First-principles data

bare, unpassivated (-111) surface of the monoclinic polymorph of HfO₂, Cl atom (bonded to 2 Hf of the surface) of reacted Cl2 (split into Cl (on O) and Cl (on Hf)), surface coverage 0.76 nm⁻²
functional: r2SCAN+rVV10
remark: other products may be lower
distance from Cl to the nearest surface Hf atom: 2.55 Å
distance from Cl to the farthest surface Hf atom bonded to it: 2.98 Å
perpendicular height above the outermost heavy atom of the adsorbate-free substrate: 0.9 Å